{"compound": "NiCoMnS3", "space_group": "P21/m, no. 11", "method": "r²SCAN+rVV10", "net magnetic moment of the monolayer [μB per formula unit]": 0.30, "layer thickness z_max − z_min from atomic coordinates [Å]": 3.03, "bulk layer spacing d [Å]": 5.68, "shortest interlayer contact [Å]": 3.46}
{"compound": "Mn3VTe8", "space_group": "R-3m, no. 166", "method": "r²SCAN+rVV10", "net magnetic moment of the monolayer [μB per formula unit]": 10.67, "layer thickness z_max − z_min from atomic coordinates [Å]": 3.21, "relaxation strain of the exfoliated layer [%]": -1.2, "bulk layer spacing d [Å]": 6.39, "shortest interlayer contact [Å]": 3.93}
{"compound": "CoV2Te6", "space_group": "C2/m", "method": "r²SCAN+rVV10", "net magnetic moment of the monolayer [μB per formula unit]": 2.76, "layer thickness z_max − z_min from atomic coordinates [Å]": 3.64, "bulk layer spacing d [Å]": 6.19, "shortest interlayer contact [Å]": 3.70}
{"compound": "CrBr2Cl", "space_group": "C2/m", "method": "r²SCAN+U+rVV10", "net magnetic moment of the monolayer [μB per formula unit]": 3, "layer thickness z_max − z_min from atomic coordinates [Å]": 2.89, "bulk layer spacing d [Å]": 6.09, "shortest interlayer contact [Å]": 3.75}
{"compound": "Mn2CrSe6", "space_group": "C2/m", "method": "r²SCAN+rVV10", "net magnetic moment of the monolayer [μB per formula unit]": 8.36, "layer thickness z_max − z_min from atomic coordinates [Å]": 2.94, "relaxation strain of the exfoliated layer [%]": -1.3, "bulk layer spacing d [Å]": 5.94, "shortest interlayer contact [Å]": 3.67}
{"compound": "C18H18Cu3N18Na2O6", "space_group": "P-1, no. 2", "method": "r²SCAN+rVV10", "net magnetic moment of the monolayer [μB per formula unit]": 3, "layer thickness z_max − z_min from atomic coordinates [Å]": 9.62, "bulk layer spacing d [Å]": 9.15, "shortest interlayer contact [Å]": 2.31}
{"compound": "AlCrS3", "space_group": "Cmc21, no. 36", "method": "r²SCAN+rVV10", "net magnetic moment of the monolayer [μB per formula unit]": 3, "layer thickness z_max − z_min from atomic coordinates [Å]": 6.71, "bulk layer spacing d [Å]": 9.20, "shortest interlayer contact [Å]": 3.76}
{"compound": "CaCr2F12", "space_group": "P-1, no. 2", "method": "r²SCAN+U+rVV10", "net magnetic moment of the monolayer [μB per formula unit]": 2, "layer thickness z_max − z_min from atomic coordinates [Å]": 7.47, "bulk layer spacing d [Å]": 8.29, "shortest interlayer contact [Å]": 2.74}
{"compound": "MnSe2", "space_group": "Cmce", "method": "r²SCAN+rVV10", "net magnetic moment of the monolayer [μB per formula unit]": 3, "layer thickness z_max − z_min from atomic coordinates [Å]": 2.80, "bulk layer spacing d [Å]": 5.86, "shortest interlayer contact [Å]": 3.55}
{"compound": "MnAsSe4", "space_group": "C2/m, no. 12", "method": "r²SCAN+rVV10", "net magnetic moment of the monolayer [μB per formula unit]": 2.4, "layer thickness z_max − z_min from atomic coordinates [Å]": 2.95, "relaxation strain of the exfoliated layer [%]": -0.5, "bulk layer spacing d [Å]": 5.94, "shortest interlayer contact [Å]": 3.62}
{"compound": "Np2O2IBr", "space_group": "P4mm, no. 99", "method": "r²SCAN+rVV10", "net magnetic moment of the monolayer [μB per formula unit]": 8, "layer thickness z_max − z_min from atomic coordinates [Å]": 5.87, "bulk layer spacing d [Å]": 8.41, "shortest interlayer contact [Å]": 3.90}
{"compound": "PaHSeBr", "space_group": "R3m, no. 160", "method": "r²SCAN+rVV10", "net magnetic moment of the monolayer [μB per formula unit]": 1, "layer thickness z_max − z_min from atomic coordinates [Å]": 3.74, "relaxation strain of the exfoliated layer [%]": 0.0, "bulk layer spacing d [Å]": 6.82, "shortest interlayer contact [Å]": 3.83}